Calculated properties

Compound	System	Functional	Remark	Ground-state partial charge on N from Bader analysis [e]	Bader charge on core-ionised N, counting the hole's positive charge [e]	Increase in the adsorbate's Bader electron population with the core hole (an overestimate of the charge transfer)
OH-terminated amorphous InGaZnO4 (6.9 OH nm⁻²)	N atom (bonded to 2 C and Sn) of intact adsorbed Sn(NMe2)4, surface concentration Γ = 0.86 nm⁻²	r2SCAN on r2SCAN+rVV10 geometries	one small patch, and a learned potential made the glass; the surface is metastable, as it has a lower form; at best metastable, as a reacted form is lower	-1.29	-1.20	0.16